{"formula": "rearranged form of amorphous HfO2 with F, then modified (added HF: 1.7 per nm²)", "case": "recoil ejection of HfF from the surface, kick along the outward normal to the group HfF as a whole, which has 4 Hf-F and 1 Hf-O bonds to the surface and whose Hf lies 1.84 Å below the highest atom, 1.19 nm² cell at 0 K", "xc": "r2SCAN", "remark": "a learned potential made the glass", "mean length of its Hf-F bonds to the surface before the kick [Å]": 2.09, "Hf–O bond length to the surface before the recoil [Å]": 1.95, "d(Hf-F) within the group, prior to the kick [Å]": 1.90, "group Bader charge q_Bader before recoil [e]": 2.02, "pre-recoil Bader charge QB of the Hf that receives the kick [e]": 2.71, "average QTAIM charge of the F atoms directly bonded to it before the impulse [e]": -0.74}